With r2SCAN, we obtain for an O atom (bonded to 1 Ga and 2 Zn; 3.07 Å from the defect) at interstitial H (charge +1; as a hydroxyl; nearest metals Zn at 2.4 Å, Zn at 2.4 Å, Zn at 2.4 Å, Zn at 2.6 Å and In at 2.7 Å) in amorphous In-Ga-Zn oxide (In:Ga:Zn = 1:1:4) (remark: such values missed their lab check; a learned potential made the glass; includes a lasting rearrangement of the glass) a ¹⁷O NMR quadrupolar coupling parameter C_Q of 4.94 MHz and an asymmetry parameter η of the electric field gradient tensor of 0.80.
With r2SCAN, we obtain for an In atom (bonded to 6 O at 2.07 to 2.39 Å) in amorphous In-Ga-Zn-O (In:Ga:Zn = 10:1:1) (quenched, defect-free, sample ID 7) (remark: such values missed their lab check, which had only other elements; a learned potential made the glass) a C_Q(¹¹⁵In) of 260 MHz and an asymmetry parameter η of the electric field gradient tensor of 0.12.
With rev-vdW-DF2, we obtain for an ordered monolayer of the thiol C6HF5S (R-SH → RS* + ½ H2, R = pentafluorophenyl) on pristine Ru(0001) (areal density 3.17 nm⁻², 2-molecule supercell) (remark: not checked against measurements) a substrate work function before coating of 5.35 eV.
Calculations on the gas-phase oxidative addition NbHCp2 + H2O → NbH2Cp2(OH) with r2SCAN-D4//ωB97X-D3(BJ) (remark: the same calculation in ωB97M-V missed its lab check on transition metals' reaction enthalpies) yield a ΔHr(T = 298 K) of -94.8 kJ/mol.
With r2SCAN, we obtain for O segregated at the Σ9 (221)[11̄0] symmetric tilt grain boundary in bcc W (area per solute atom of 0.90 nm²) (remark: only its sign was checked against measurements) a solute-induced change in the work of separation per solute atom in the Rice-Wang model, solute staying where cleavage leaves it (negative = embrittling) of -1.51 eV and a change in work of separation per unit area (solute left in its as-cleaved position) of -0.27 J m-2.
Calculations on Ca on Ga's site next to Fe on Ga's site in β-Ga2O3 [C2/m] (charge +1, spin 3/2, on the Ga site with 6 O at a mean 2.00 Å and the Ga site with 6 O at a mean 2.00 Å, about C1 symmetry, nucleus: O with 1 Fe at 1.74 Å, 1 Ga at 1.92 Å and 1 Ca at 2.28 Å, 1.74 Å from the atom with the most spin) with PBEsol on HSE06 geometries (remark: the ground state is unsure) yield a ¹⁷O A_iso of -6.99 MHz, a ¹⁷O anisotropic hfi parameter (A∥ − a)/2 of 8.99 MHz, an eQV_zz/h at the ¹⁷O nucleus of -5.36 MHz and an atomic spin population (Voronoi partitioning) of 0.299 electrons.
Calculations on thermal ALD of Mo on Mo(111) from MoO2I2, then O2, then H2 (doses: 10 Pa for 2 s then 100 Pa for 10 s then 100 Pa for 10 s, with 5 s purges) with a mean-field microkinetic model on r2SCAN+rVV10//rev-vdW-DF2 (worse than guessing on published processes) (remark: this model missed its lab check; a real surface may go on oxidising; saturation is unsure, as dense layers rebuild the surface; no growth of Mo, with solid MoO2 favoured; that may be false, as this functional puts deposition too far uphill; the precursor alone deposits more if its residues can form a compound) yield a net Mo deposition per ALD cycle at 300 °C of 0.00 atoms/nm².
With HSE06 ΔSCF on r2SCAN+rVV10 geometries, we obtain for a Si atom (in C8H19N2Si; bonded to H and 2 N, and to N of the surface) of reacted SiH2(NHtBu)2 (split into C8H19N2Si (on N and Si), H (on Si) and 2 × H (on N)) on bare β-Si₃N₄ (0001) surface (coverage 0.67 × 10¹⁴ cm⁻²) (remark: not checked against measurements; the surface is metastable, as it has a lower form; other products may be lower) a core-level Si 2p3/2 binding-energy shift (relative to Si bonded to 2 H and 2 N in gaseous SiH2(NHtBu)2) of 0.88 eV.
Calculations on a defect pair of a C-on-O substitution and a vacancy on the O sublattice (C(O)–V(O)) in α-quartz SiO₂ (M_tot = 0 μ_B at q = +2, M_tot = 1 μ_B at q = +1) with HSE06 (remark: an unsure charge correction; such values missed their lab check) yield an emission bandwidth at 0 K for electron capture by a center of charge +2 of 0.67 eV.
Calculations on an N vacancy with added H near the interface of Al2O3 on GaN(0001) (0.9 Å into the GaN from interface 2, the N face, (000-1), of GaN against Al2O3) with r2SCAN (remark: one site in one model; includes a wider rearrangement of the stack; not checked against measurements) yield a binding energy Eb referenced to an isolated H atom, positive for a bound state, with the defect charge unchanged at +1 of 1.12 eV and an energy gain on capture of a neutral H atom from vacuum (Fermi level at the GaN conduction-band minimum, positive if exothermic) of 1.66 eV.
With optB88-vdW//rev-vdW-DF2, we obtain for the reaction AlH(CH3)2* → Al(CH3)2* + H* on Al-terminated θ-CuAl2(001) precovered with 9.6 Cl per nm² (1.46 nm² cell) (remark: the same calculation in rev-vdW-DF2 missed its lab check on clean surfaces' barriers; the layer has a lower arrangement that the search missed; the surface itself rearranges; the layer rearranges into a higher form than its reference, and a lower one may exist; may include a further rebuilding of the surface; any barrier to entering the layer is left out) an apparent activation energy relative to the gas-phase reactant of -1.22 eV.
With r2SCAN, we obtain for a free-standing 0.86 nm diameter [001] nanowire of PdSi [Pnma] (24 atoms per repeat, as Pd12Si12, 300 K, current along the wire) (remark: not checked against measurements; partly reconstructed from the ideal cut) a G_ball of 2.11 G₀, a Sharvin conductance per unit cross section GSh/A of 0.283 ×10¹⁵ S/m², a ballistic conductance per area normalized to the bulk value of 0.618 and a conductivity normalised by its bulk value at the same constant τ of 0.295.
With r2SCAN+rVV10, we obtain for tetragonal P42/nmc Hf₀.₅Zr₀.₅O₂ with Y and Mo substituting 12.5% and 6.25% of the cations, respectively (fully relaxed, single Hf₁₃Zr₁₃Y₄Mo₂O₆₄ SQS) (remark: this method missed its lab check; the tetragonal cell is distorted, and is tetragonal only on average) a total energy relative to the ferroelectric orthorhombic phase (Pca21) of -12.9 meV per formula unit.
With rev-vdW-DF2, we obtain for CO adsorbed on Si-terminated ZrSi₂(021) (axes c < a < b) (remark: this method missed its lab check on binding energies) a harmonic ΔG_ads at 200 °C, 10 Pa of 0.01 eV, a harmonic ΔG_ads at 300 °C, 10 Pa of 0.24 eV and a harmonic ΔG_ads at 400 °C, 10 Pa of 0.46 eV.
Calculations on a C-on-Se substitution (C(Se)) in cubic MgZn₃Se₄ [P4̄3m] (atomically ordered alloy) with DD-RSH-CAM yield an acceptor ionization energy (0/-1) of 1.22 eV, a (0/-1) CTL below the CBM of 2.16 eV, a (-1/-2) CTL above the VBM of 2.39 eV and a (-1/-2) CTL below the CBM of 0.98 eV.
With r2SCAN molecular dynamics, we obtain for one impact of a neutral 50 eV Ar atom on bare monoclinic HfO2(-111) (incident at 75° from the normal, on a line that passes 0.52 Å from O at the top and 1.84 Å from Hf 0.9 Å below the top, slab at 0 K, depths below the host's highest atom, negative above it) (remark: one trajectory, not a mean) a total kinetic energy of the slab atoms after 25.9 fs of 0.00 eV, a total kinetic energy of the slab atoms after 30.1 fs of 0.00 eV, a total kinetic energy of the slab atoms after 46.9 fs of 0.16 eV, a total kinetic energy of the slab atoms after 57.9 fs of 7.70 eV, a total kinetic energy of the slab atoms after 61.3 fs of 12.15 eV and a total kinetic energy of the slab atoms after 86.9 fs of 17.52 eV.